When NaCuSi (P63/mmc) is calculated with PBE, the calculated band gap E_g is 0.0 eV.